Simulation summary

Task: estimate the HISS result for a Si dangling bond (backed by two Si and one O) with Sb in place of the Si near the interface of La-doped HfO2/SiO2 on Si(001) (depth 0.4 Å in the Si, lower (001) face against SiO2, interface 4) (remark: one site in one model; shallow levels aren't counted).
Answer: stable charge q for E_V ≤ E_F ≤ E_C of Si 0.00 e